DFT results

According to GGA-PBEsol, monoclinic Ca3 Cu1 Pd1 [No. 11] has an enthalpy of formation of -0.33 eV/atom.

At the r2SCAN+rVV10 level, orthorhombic As5 Ga4 In4 Sb3 [No. 38] shows an enthalpy of formation of -0.28 eV/atom.

At the rMS-RPBEl level, tetragonal Ag5 Pt1 [No. 123] (remark: doubtful: it includes the strain energy of another functional's geometry) shows an enthalpy of formation of 0.02 eV/atom.

According to SevenNet-l3i5 (machine-learned potential), triclinic Cu1 F6 Si1 [No. 2] has an enthalpy of formation of -2.54 eV/atom.